Simulation summary

## orthoenstatite-type MgGeO3(0 0 1)
r²SCAN results
surface energy: 1.1 J m-2

## intermetallic NaPbBi2(1 1 1) (space group No. 35)
r²SCAN results
surface energy: 0.3 J m-2

## zirconium nitride Zr8N7 (space group No. 123), (0 0 1) surface
r²SCAN results
surface energy: 1.6 J m-2

## Li2BaAs (space group Pmmn), (011) surface
r²SCAN+rVV10 results
surface energy: 0.5 J m-2

## intermetallic GdCu4Au(2 1 1) (space group No. 216)
r²SCAN results
surface energy: 1.5 J m-2

## lithium palladium antimonide LiPdSb (space group No. 194), (0001) surface
r²SCAN results
surface energy: 0.5 J m-2

## In8TcP7F48(0 1 -1) (space group No. 1)
r²SCAN results
surface energy: 0.1 J m-2

## brownmillerite-type Al2Ca2O5(4 1 1)
r²SCAN+rVV10 results
remark: may be polar
surface energy: 1.9 J m-2

## intermetallic ZrIn(1 0 0) (space group No. 123)
r²SCAN results
surface energy: 1.5 J m-2

## palladium indium antimonide PdInSb (space group No. 131), (1 1 2) surface
r²SCAN results
surface energy: 0.6 J m-2

## RuMg15Si16O48(1 1 0) (space group No. 8)
r²SCAN results
remark: may be polar
surface energy: 1.3 J m-2

## sodium nickel oxide Na2Ni3O5 (space group No. 12), (1 1 3) surface
r²SCAN+U+rVV10 results
surface energy: 1.0 J m-2

## barium aluminum germanide Ba2AlGe2 (space group No. 72), (1 2 0) surface
r²SCAN results
surface energy: 0.5 J m-2

## hafnium cadmium nitride Hf4Cd2N (space group No. 227), (3 3 1) surface
r²SCAN+rVV10 results
surface energy: 1.9 J m-2

## intermetallic SrPd3Bi2(2 0 1) (space group No. 12)
r²SCAN results
remark: perhaps lowered by a distortion
surface energy: 0.6 J m-2

## Li8Cd (space group I4/mmm), (100) surface
r²SCAN results
surface energy: 0.6 J m-2